Computed values

In$_{4}$(P$_{2}$S$_{6}$)$_{3}$ (P2$_{1}$/c, No. 14), r2SCAN+rVV10 optimized structure; r2SCAN0; calculated band gap: 3.49 eV
cubic sodium chlorate; PBE+D3; bulk modulus: 29 GPa; vs measured: bulk modulus = 25.58 GPa (cubic, 298 K, adiabatic, from single-crystal constants, ultrasonic pulse)